First-principles data

Y3Hf3CoHg2 (#38), Co_Hg[0] center, 27-atom simulation cell, with respect to the elemental phases / GGA-PBEsol / defect formation enthalpy ΔH_f 0.71 eV
NbMoS4 (#187), V_Mo[0] center, 24-atom simulation cell, with respect to the elemental phases / GGA-PBEsol (remark: doubtful: it includes the strain energy of another functional's geometry) / defect formation enthalpy ΔH_f 6.91 eV
ZrSe3 (P21/m), neutral Zr vacancy, 32-atom cell, Se-rich / PET-OMAD-S (machine-learned potential) (remark: doubtful: it includes the strain energy of another functional's geometry) / defect formation enthalpy ΔH_f 2.13 eV
Zr3Ti2N5 (#166), V_N[0] center (site 1 of 3), 40-atom simulation cell, with respect to the elemental phases / WC (remark: doubtful: it includes the strain energy of another functional's geometry) / defect formation enthalpy ΔH_f 3.56 eV
WMoSe4 (P-6m2), neutral Li interstitial, 24-atom cell, from the pure elements / PET-OMat-S (machine-learned potential) (remark: doubtful: it includes the strain energy of another functional's geometry) / defect formation enthalpy ΔH_f -0.63 eV
LaBiGa2O6 (#146), V_Ga[0] center (site 2 of 2), 30-atom simulation cell, with respect to the elemental phases / GGA-PBE / defect formation enthalpy ΔH_f 6.51 eV
GeSi5N8 (Pm), neutral Si vacancy (site 4 of 5), 28-atom cell, from the pure elements / WC (remark: doubtful: it includes the strain energy of another functional's geometry) / defect formation enthalpy ΔH_f 11.36 eV
rutile GeO2 (#136), V_Ge[0] center, 24-atom host supercell, Ge-rich regime / GGA-PBEsol / defect formation enthalpy ΔH_f 11.63 eV
Sb3GaSe2Te4, V_Te[0] center (site 2 of 4) in a sheet, 20-atom simulation cell, with respect to the elemental phases / GGA-PBE / defect formation enthalpy ΔH_f 0.93 eV
SrAu5 (#191), V_Au[0] center (8-fold site), 36-atom host supercell, Au-rich regime / PBE+D3(BJ) (remark: doubtful: it includes the strain energy of another functional's geometry) / defect formation enthalpy ΔH_f 0.90 eV
GeSi9 (#8), Cu_i[0] center, 30-atom host supercell, Si-rich regime / DFT-LDA (remark: doubtful: it includes the strain energy of another functional's geometry) / defect formation enthalpy ΔH_f 1.57 eV
Cu, N_i[0] center, 27-atom simulation cell, with respect to the elemental phases / GGA-PBEsol (remark: doubtful) / defect formation enthalpy ΔH_f 1.95 eV
BaLiAgGeSe4 (#82), Li_i[0] center, 32-atom simulation cell, with respect to the elemental phases / GGA-PBE (remark: doubtful: it includes the strain energy of another functional's geometry) / defect formation enthalpy ΔH_f -0.27 eV
Hf2SSe2Te (#156), Te_i[0] center, 24-atom simulation cell, with respect to the elemental phases / PBE+D3(BJ) / defect formation enthalpy ΔH_f 2.84 eV
AgAuO (Cmme), neutral Ag vacancy, 24-atom cell, from the pure elements / PBE+D3(BJ) (remark: doubtful: it includes the strain energy of another functional's geometry) / defect formation enthalpy ΔH_f 0.32 eV
CsKPdBr4 (Pmmm), neutral Br vacancy, 28-atom cell, from the pure elements / r2SCAN meta-GGA (remark: doubtful: it includes the strain energy of another functional's geometry) / defect formation enthalpy ΔH_f 2.20 eV
In2AlAs3 (#119), V_In[0] center, 30-atom simulation cell, with respect to the elemental phases / WC (remark: doubtful: it includes the strain energy of another functional's geometry) / defect formation enthalpy ΔH_f 3.36 eV
Ga4SeS3 (#156), V_Ga[0] center (site 3 of 4), 32-atom simulation cell, with respect to the elemental phases / PBE+D3(BJ) / defect formation enthalpy ΔH_f 3.47 eV
HfZrMo4 (#216), Mo_Hf[0] center, 24-atom simulation cell, with respect to the elemental phases / GGA-PBE / defect formation enthalpy ΔH_f 1.67 eV
BaTi2As2O (#123), As_Ti[0] center, 24-atom simulation cell, with respect to the elemental phases / GGA-PBEsol / defect formation enthalpy ΔH_f 4.19 eV
ZrTi3Si4 (Pm), neutral B interstitial, 32-atom cell, from the pure elements / PET-MAD-S 1.6 (machine-learned potential) / defect formation enthalpy ΔH_f 0.88 eV
TiAsCl (#156), Li_i[0] center, (0001) biaxial strain ε = +1%, 27-atom cell, relative to the pure elements / PBE+D3(BJ) / defect formation enthalpy ΔH_f -1.35 eV
MgAg (#166), V_Ag[0] center, 32-atom host supercell, Mg-rich regime / GGA-PBE (remark: doubtful: it includes the strain energy of another functional's geometry) / defect formation enthalpy ΔH_f 0.61 eV
ZrTiSi2 (Pmn21), neutral Zr interstitial, 32-atom cell, from the pure elements / PET-OMat-S (machine-learned potential) / defect formation enthalpy ΔH_f 4.29 eV
SnSb2Te4 (#166), V_Sn[0] center, 28-atom simulation cell, with respect to the elemental phases / rev-vdW-DF2 / defect formation enthalpy ΔH_f 1.13 eV
PdNiAs (#157), V_Ni[0] center, 27-atom simulation cell, with respect to the elemental phases / PET-OMat-S (machine-learned potential) / defect formation enthalpy ΔH_f 0.45 eV
Mg2SnGeO6 (R3), neutral Mg vacancy (site 2 of 2), 40-atom cell, from the pure elements / PET-OMat-S (machine-learned potential) / defect formation enthalpy ΔH_f 8.50 eV
Cu7Ni (#225), V_Ni[0] center, 32-atom host supercell, Ni-rich regime / vdW-DF-cx (remark: doubtful: it includes the strain energy of another functional's geometry) / defect formation enthalpy ΔH_f 1.45 eV
orthorhombic BaTiO3, V_Ti[0] center, (001) biaxial strain ε = -1.6%, 30-atom cell, relative to the pure elements / RPBE (remark: doubtful: it includes the strain energy of another functional's geometry) / defect formation enthalpy ΔH_f 13.75 eV
ZrTiCoSi2 (#119), V_Co[0] center, 25-atom simulation cell, with respect to the elemental phases / GGA-PBEsol / defect formation enthalpy ΔH_f 1.78 eV
SnSi4C3Ge2 (#156), V_Ge[0] center (3-fold site), 30-atom simulation cell, with respect to the elemental phases / optB88-vdW (remark: doubtful: it includes the strain energy of another functional's geometry) / defect formation enthalpy ΔH_f -1.08 eV
Mg3NF3 (Pm-3m), neutral N interstitial, 28-atom cell, from the pure elements / SevenNet-l3i5 (machine-learned potential) / defect formation enthalpy ΔH_f 2.78 eV